crystal & space group & system & theory & result \\
\hline
lead titanium niobium oxide (Pb$_{2}$TiNbO$_{6}$) & P4/mmm, #123 & Ru incorporated on the Ti sublattice (Ru$_\text{Ti}$), 1 of 4 replaced & PBEsol & density of states within about 0.4 eV of the Fermi level 0.180 states/eV per atom \\
BeCdSe2 & Pmc21 & (010) surface, 13.9 Å film & HSE12s & computed smallest direct gap 2.719 eV \\
intermetallic Mg$_{4}$TiPt$_{5}$ (110) surface & P4/mmm, #123 & t$_{film}$ = 6.2 Å & HSE06 & density of states within about 0.2 eV of the Fermi level 0.364 states/eV per atom \\
cadmium mercury oxide (CdHgO$_{2}$) & C2/m, #12 & - & TM & computed band gap 0.47 eV \\